DFT results

Formula, Theory, Remark, Result
single copper adatom on Ru(0001) whose surface layer is a quarter Pb, DFT-PBEsol, the added element's arrangement is assumed, shortest distance to an Ru atom at the transition state of the lowest-barrier hop 2.33 Å; vertical distance above the clean surface's outermost atom at the saddle of the minimum-barrier hop 1.31 Å; Bader partial charge at the lowest-barrier hop's transition state 0.02 e; unsigned Hirshfeld spin moment of the adatom in the transition state for the easiest hop 0.00 μB
single Mo adatom on one layer of pseudomorphic Ru on Ir(111), r²SCAN+rVV10, the program warned about an electronic state; the added element's arrangement is assumed, "shortest distance to an Ru atom at the most stable adsorption site 2.33 Å; height h at the preferred adsorption site, above the top atom of the clean surface 1.68 Å; Bader charge in the ground-state adsorption site 0.53 e; magnitude of the adatom's Hirshfeld magnetic moment (spin only) at the lowest-energy site 0.00 μB; ΔE(hcp − fcc) -0.463 eV"
single molybdenum adatom on Cu(100) whose surface layer is a quarter Ru, DFT-PBEsol, the added element's arrangement is assumed, shortest distance to an Ru atom at the transition state of the lowest-barrier hop 2.20 Å; vertical distance above the clean surface's outermost atom at the saddle of the minimum-barrier hop 1.35 Å; Bader partial charge at the lowest-barrier hop's transition state 0.49 e; unsigned Hirshfeld spin moment of the adatom in the transition state for the easiest hop 0.71 μB
"Ru adatom on Ru(1 ML)/Rh(111), pseudomorphic", DFT-PBEsol, functionals disagree on its spin; the added element's arrangement is assumed, "shortest distance to an Ru atom at the most stable adsorption site 2.34 Å; height h at the preferred adsorption site, above the top atom of the clean surface 1.67 Å; Bader charge in the ground-state adsorption site -0.01 e; magnitude of the adatom's Hirshfeld magnetic moment (spin only) at the lowest-energy site 0.00 μB; ΔE(hcp − fcc) -0.236 eV"